a mean-field microkinetic model on rev-vdW-DF2 (worse than guessing on published processes) gives thermal ALD of ScSi on Sc/Si-terminated ScSi(010) (axes c < a < b) from Sc(N(CH3)2)3, then Si2Cl6, then H2 (doses: 10 Pa for 2 s then 100 Pa for 10 s then 100 Pa for 10 s, with 5 s purges) (remark: this model missed its lab check; the model has no silicide that is richer in Si; growth from the precursor alone may be false; the model has no sink for the precursor's carbon, so any that stays limits growth; some by-products' volatility is assumed; no growth of ScSi, with solid C favoured; that may be false, as this functional puts deposition too far uphill) a net number of Sc atoms deposited per unit area per cycle at 200 °C of 0.00 atoms/nm².
r2SCAN+rVV10//rev-vdW-DF2 gives the reaction IrCp(CO)2* → IrCp(CO)* + CO* on Ir(100) (remark: the same calculation in rev-vdW-DF2 missed its lab check; it probably has a faster way to split; no saddle, as the path falls straight to the products) a highest energy on the proposed pathway, relative to the vapour-phase reactant of -5.22 eV.
HSE06 on r2SCAN geometries gives an O atom (bonded to 3 In and 1 Zn; 3.00 Å from the defect) at an O vacancy (charge +2; the missing O was bonded to 4 Zn; nearest metals Zn at 1.9 Å, Zn at 2.2 Å, Zn at 2.4 Å, Zn at 2.7 Å and Zn at 2.9 Å) in amorphous phase of In-Ga-Zn-O with 1:1:2 cation stoichiometry (remark: such values missed their lab check; a learned potential made the glass) a nuclear quadrupole coupling constant C_Q of ¹⁷O of 0.96 MHz.
r2SCAN+rVV10 predicts that acetic acid adsorbed on bare Ge(111), with adatoms and rest atoms (2×2) (coverage 0.60 per nm², reacted: 1 of its O on 1 Ge, 1 of its C on 1 Ge, inserted into a surface bond, and in the surface 1 Ge-Ge bond opened) (remark: this method missed its lab check; other products may be lower) has an E_ads for reactive adsorption from the gas phase (negative if exothermic) of -0.55 eV.
DFT (r2SCAN) predicts that an O atom (bonded to 2 In and 1 Ga; 3.21 Å from the defect) at interstitial H (charge +1; as a hydroxyl; nearest metals Ga at 2.5 Å, In at 2.6 Å, Ga at 2.6 Å, In at 2.6 Å and Ga at 2.7 Å) in amorphous indium-gallium oxide (1:5 In:Ga) (remark: not checked against measurements; a learned potential made the glass; without the cell's charged background, about 0.2 eV higher per unit of positive charge; with the core hole its sign may differ) has an initial-state oxygen 1s core-electron binding energy minus its mean value in the film without defects of -0.63 eV and an O 1s BE shift (initial state only, same atom, defective minus pristine) of 0.28 eV.
transition-state theory with Eckart tunneling on PW6B95-D3(BJ)//ωB97X-D3(BJ) predicts that the ligand-exchange pathway from SnHCl3 + SiH4 to SnH2Cl2 + SiH3Cl in the gas phase (remark: not checked against measurements) has a log10 k_HPL at 100 °C (k in cm³/molecule/s) of -31.8, a log10 k_HPL at 200 °C (k in cm³/molecule/s) of -27.8, a log10 k_HPL at 300 °C (k in cm³/molecule/s) of -25.2 and a log10 k_HPL at 400 °C (k in cm³/molecule/s) of -23.3.
optB88-vdW//rev-vdW-DF2 gives the reaction Ru(acac)3* → Ru(CH3C(O)CHC(CH2)O)(acac)2* + H* on Al/Ru-terminated RuAl(110) (acac: acetylacetonate) (remark: this method puts whole depositions too far uphill) a ΔE_r (each adsorbed species calculated separately) of -0.40 eV.
optB86b-vdW on r2SCAN geometries predicts that Ir migration by the vacancy mechanism in TiSi2 in Fddd (on Ti's site, paired with a vacancy of Ti, axes a < b < c) (remark: the same calculation in r2SCAN missed its lab check; an upper bound) has a diffusion activation energy at constant vacancy concentration of 3.49 eV.
PBEsol ΔSCF on r2SCAN+rVV10 geometries predicts that an O atom (bonded to C, and to 2 Ta of the surface) of intact adsorbed hexafluoroacetylacetone (enol) on bare Ta(110) (coverage 0.81 per nm²) (remark: not checked against measurements) has a core-level O 1s binding-energy shift (relative to O bonded to C in gaseous Hhfac, after adding the adsorbate-free surface's work function) of -1.99 eV.
ωB97M-V/SMD//B3LYP-D4 predicts that the reaction H2O2 + Si(OH)3(OGe(OH)3) → Si(OH)3(OOH) + Ge(OH)4 in aqueous solution (undissociated solutes at 1 mol L⁻¹ in pure water, no explicit solvent molecules) (remark: checked against only a few measurements) has a ΔG_rxn at 25 °C of 19.2 kJ mol⁻¹ and a ΔE_rxn (electronic) of 30.0 kJ mol⁻¹.
PBEsol ΔSCF on r2SCAN+rVV10 geometries gives a surface O atom (bonded to H and 2 Ti; 1.3 Å below the adsorbate-free surface's top heavy atom) beside intact adsorbed SiCl4 on hydroxylated anatase TiO2(001), with 4.7 terminal OH per nm² (coverage 0.78 per nm²) (remark: its lab check passed, but had no case like this; the real surface's full reconstruction is left out) an O 1s BE (vs. E_vac of the adsorbate-free surface, one-point calibration to experiment) of 536.92 eV and an O 1s binding energy shift relative to the substrate peak of 1.24 eV.
DFT-PBEsol gives the band of the umbrella of CH3 bonded to O (3 modes per cell) at the reacting site before the step O-H* + O-Hf(OMe)3* → (O)2Hf(OMe)2* + MeOH (earlier: Hf(OMe)4 monomer binds at O-H and loses OMe as MeOH) on a-SiO2 (4.1 OH/nm²) (cell area 1.5 nm²) (remark: not checked against measurements; one small patch, and a learned potential made the glass) an infrared intensity per cell for polarization perpendicular to the surface of 0.2 km/mol.